crystal	space group	case	theory	remark	result
wurtzite ZnO	P63mc	N on O's site next to Na on Zn's site, charge +2, C1 symmetry, local vibrational mode: the 2nd highest of 2, mostly of atoms other than the defect's N, in a phonon gap	DFT (r2SCAN)	its lab check passed, but had no case like this	harmonic vibrational wavenumber 365 cm-1; localised-mode wavenumber in the harmonic approximation for ¹⁵N rather than ¹⁴N on the defect's N site 364 cm-1
c-In$_2$O$_3$	-	N-Zn pair (N$_{O}$–Zn$_{In}$), charge +1, spin 1/2, on the In site with 6 O at a mean 2.19 Å, about C1 symmetry, nucleus: In with 5 O at 2.12 to 2.24 Å and 1 N at 2.29 Å, 2.29 Å from the atom with the most spin	hybrid DFT (HSE06)	the isotropic part lacks core polarization	isotropic hyperfine coupling constant a$_{iso}$ for ¹¹⁵In -105 MHz; ¹¹⁵In anisotropic HF coupling A$_{aniso}$ (A∥ = A$_{iso}$ + 2A_aniso) 3.09 MHz